Calculated properties

r2SCAN run on Ta12V [R-3m] finished: resistivity–mean free path product along the worst axis = 21.4 ×10⁻¹⁶ Ω m²